First-principles data

We ran HSE06 hybrid DFT on Ag₄In₂SbAsSe₈ (Cm) and found that its calculated band gap is 1.79 eV. When substitutional In on the Zn site (In(Zn)) (next to 4 Se) in HgZn₃Se₂Te₂ (P3m1) (1 in every 12 substituted) is calculated with HSE06 hybrid DFT (remark: doubtful: a missing or small moment may come from starting with too little spin, or none), the total spin magnetic moment of the cell is 0.000 Bohr magnetons and the maximum local spin moment is 0.000 Bohr magnetons.